Calculated properties

crystal & space group & system & method & remark & result \\
\hline
Bi$_2$MgO$_4$ & C2/m, No. 12 & (001) facet & r2SCAN & on (001), nearest to O & activation barrier E$_a$ for dissociative adsorption of H$_2$(g) calculated with the r2SCAN functional 1.086 eV; E$_{TS}$(H$_2$ dissociation, r²SCAN) 1.09 eV \\
KSn$_3$As$_3$ & Pnma, No. 62 & - & r2SCAN+rVV10 & - & mean atomic volume 29.0 Å³/atom \\
CuPtAsSe2 & Cmc21 & - & r2SCAN & - & net spin moment 0.00 μB/atom \\
Sr$_4$CaO$_5$ & I4/m, No. 87 & - & r2SCAN & - & mean atomic volume 16.5 Å³/atom \\
Ir2SnSb & Pmc21 & - & r2SCAN+rVV10 & - & net spin moment 0.00 μB/atom \\
Cr3(PO4)2 & P21/c & - & r2SCAN+U+rVV10 & - & bulk modulus K 107 GPa \\
B2 YAl & - & (310) facet & r2SCAN & - & E$_{surf}$ 1.34 J/m2 \\
NaCl-type barium telluride & - & - & r2SCAN & - & computed energy band gap 2.00 eV \\
Sc$_3$SiTe$_2$ & C2/m, No. 12 & - & r2SCAN & - & mean atomic volume 23.9 Å³/atom \\
CdWN2 & P63/mmc & - & r2SCAN+rVV10 & - & mean atomic volume 12.5 Å³/atom \\
BaTi$_2$O$_5$ (barium dititanate) & Pnma, No. 62 & (100) facet & r2SCAN & - & E$_{surf}$ 0.80 J/m2 \\
AuI$_3$ (gold(III) iodide) & P2$_1$/c, No. 14 & - & r2SCAN+rVV10 & - & mean atomic volume 37.1 Å³/atom \\
2H-niobium disulphide & - & (0001) facet & r2SCAN+rVV10 & - & valence band maximum below the vacuum level 6.34 eV \\
CuIn$_2$PS$_2$ & I$\bar{4}$m2, No. 119 & - & derived from HSE06, and from the study of doping limits (r2SCAN, against HSE06's band edges) & - & energy difference between the n-type and p-type doping limits 0.95 eV \\
ZrAuIn & F-43m & - & r2SCAN+rVV10 & - & formation energy from the elements -0.60 eV/atom \\
FeAlGe & I4mm & - & r2SCAN & - & maximum on-site magnetic moment 1.55 μB; saturation magnetic polarisation J$_s$ 0.00 T; abs((N_↑ − N_↓)/(N_↑ + N_↓)) at E$_F$ 0.00 %; energy gain of the FM state over the most stable alternative spin configuration -16 meV per magnetic atom \\
Sr$_2$V$_3$O$_9$ & Cc, No. 9 & element: V & PBEsol+U+V & - & mean linear-response U 6.32 eV; average intersite interaction V with the ligands from linear-response theory 1.48 eV; d-state share of the valence band edge calculated with PBEsol+U+V 14 % \\
Ca$_5$Ga$_6$O$_{14}$ & Cmc2$_1$, No. 36 & point defect $\mathrm{As_{i}}$ & r2SCAN, against HSE06's band edges & - & donor depth below E$_c$ 1.66 eV; acceptor level above the VBM 3.25 eV; deepest defect level measured from the nearest band edge 2.10 eV \\
NaAg$_3$O$_2$ & Ibam, No. 72 & - & r2SCAN & - & bulk modulus K 69 GPa \\
Pd2Zn & Pnma & - & r2SCAN & - & G 52 GPa; modulus of elasticity 142 GPa \\
Tl3TaSe4 & I-43m & - & r2SCAN+rVV10 & - & bulk modulus K 26 GPa \\
Nb$_3$Te$_4$ & P6$_3$/m, No. 176 & - & r2SCAN & - & formation energy from the elements -0.56 eV/atom \\
AgCdInSe$_3$ & I$\bar{4}$2d, No. 122 & (103) facet & r2SCAN+rVV10 & - & E$_{surf}$ 0.48 J/m2 \\
Ba$_7$MgW$_8$O$_{32}$ & P1, No. 1 & - & B3LYP & - & static relative permittivity 9.7 \\